First-principles data

Calculations on Al₂GeSiO₇ [Cm, monoclinic] with GGA-PBEsol yield a theoretical density of 3.833 g/cm3, a mean distance to the closest neighbouring atom of 1.705 Å, a unit cell dimension a of 6.352 Å, a cell parameter along the b axis of 7.838 Å, a unit-cell edge length c of 4.925 Å and a conventional unit-cell parameter β of 109.6 °. Measurements on AgGaS2 (I-42d) find a density of 4.58 g/cm³. With PBE+D3(BJ), we obtain for AgGaS2 [P-6m2] a theoretical density of 4.401 g/cm3, a mean distance to the closest neighbouring atom of 2.362 Å, a unit cell dimension a of 3.782 Å, a unit-cell edge length c of 14.72 Å and a ⟨d_NN⟩ (Ag site, 4-fold coordination) of 2.459 Å. Calculations on SnTiS₂Se₂ [P3m1, trigonal] with rVV10 yield a theoretical density of 4.607 g/cm3, a mean distance to the closest neighbouring atom of 2.587 Å, a unit cell dimension a of 3.685 Å, a unit-cell edge length c of 11.91 Å and a ⟨d_NN⟩ (Ti site, 6-fold coordination) of 2.556 Å. Calculations on Cs₂RbAsBr₆ [Fm3̄m, cubic] (+0.5% biaxial strain in the (001) plane) with r²SCAN yield a theoretical density of 3.708 g/cm3, a mean distance to the closest neighbouring atom of 3.006 Å, a shortest Br nearest-neighbour distance of 2.643 Å, a d_max from Br to its first coordination shell of 2.652 Å and an out-of-plane strain ε_⊥ for the (001) orientation of -0.094 %. With PBE+D3(BJ), we obtain for ordered TiS₀.₅Se₁.₅ [P3m1, trigonal] a theoretical density of 5.066 g/cm3, a mean distance to the closest neighbouring atom of 2.495 Å, a unit cell dimension a of 3.446 Å, a unit-cell edge length c of 11.63 Å and a ⟨d_NN⟩ (Ti site, 6-fold coordination) of 2.508 Å. With GGA-PBEsol, we obtain for HfNbB₂ [Pmn2₁, orthorhombic] a theoretical density of 10.20 g/cm3, a mean distance to the closest neighbouring atom of 2.138 Å, a unit cell dimension a of 3.152 Å, a cell parameter along the b axis of 6.318 Å, a unit-cell edge length c of 4.792 Å and a ⟨d_NN⟩ (Nb site, 6-fold coordination) of 2.415 Å. Calculations on Zn₆SnPbO₂ [Fm3̄m, cubic] with GGA-PBE yield a theoretical density of 7.415 g/cm3, a mean distance to the closest neighbouring atom of 2.371 Å, a unit cell dimension a of 8.759 Å and a ⟨d_NN⟩ (Zn site, 2-fold coordination) of 2.190 Å. With GGA-PBE, we obtain for LuCoNiO₄ [R3m, rhombohedral] a theoretical density of 7.267 g/cm3, a mean distance to the closest neighbouring atom of 1.962 Å, a unit cell dimension a of 3.384 Å, a unit-cell edge length c of 24.65 Å and a ⟨d_NN⟩ (Ni site, 5-fold coordination) of 2.021 Å. Calculations on MgAl2HfO6 [Pmma] (Pmma order with 33% unlike pairs) with GGA-PBE yield a theoretical density of 6.020 g/cm3, a mean distance to the closest neighbouring atom of 1.901 Å, a unit cell dimension a of 5.168 Å, a cell parameter along the b axis of 7.576 Å and a unit-cell edge length c of 4.970 Å. With GGA-PBE, we obtain for cubic La₂MnCoO₆ a theoretical density of 6.952 g/cm3, a mean distance to the closest neighbouring atom of 2.078 Å, a unit cell dimension a of 7.753 Å and a ⟨d_NN⟩ (Co site, 6-fold coordination) of 1.973 Å. With GGA-PBEsol, we obtain for AgPdSn [I4/mmm, tetragonal] a theoretical density of 10.13 g/cm3, a mean distance to the closest neighbouring atom of 2.716 Å, a unit cell dimension a of 3.884 Å, a unit-cell edge length c of 14.47 Å and a ⟨d_NN⟩ (Pd site, 9-fold coordination) of 2.785 Å. With GGA-PBEsol, we obtain for C5Ge2Si5 [Pmm2] a theoretical density of 3.929 g/cm3, a mean distance to the closest neighbouring atom of 1.905 Å, a unit cell dimension a of 3.016 Å, a cell parameter along the b axis of 3.248 Å, a unit-cell edge length c of 14.91 Å and a ⟨d_NN⟩ (C site, 4-fold coordination) of 1.887 Å.